{"formula": "Co4NiSi10", "sg": "C2/m", "case": "Si_i^{0}, vs. pure elements, 45 atoms/cell", "xc": "vdW-DF-cx", "remark": "doubtful: it includes the strain energy of another functional's geometry", "formation energy E_f [eV]": 2.2}
{"formula": "LiNiP2O7", "sg": "C2", "case": "V_O^{0} (site 4 of 4), supercell of 33 atoms", "xc": "DFT (PBEsol)", "D(E) averaged from about 0.4 eV below to about 0.4 eV above E_F [states/eV per atom]": 0.254, "spin polarization around the Fermi energy [%]": -35.09, "net μ_spin per cell [Bohr magnetons]": 5.032, "maximum local spin moment [Bohr magnetons]": 1.525}